First-principles data

| formula | case | functional | remark | wavenumber of the lowest-lying optic mode at the Brillouin-zone centre (25-atom cell, no LO–TO splitting) [cm⁻¹] | max. optical phonon freq. at Γ (25-atom cell, no NAC) [cm⁻¹] |
|---|---|---|---|---|---|
| anatase TiO2 with 1 Sc for Ti and 1 interstitial Li in 8 formula units | lowest arrangement found, stress-free, space group P1 | PBEsol | not checked against measurements; functionals give different space groups | 61 | 796 |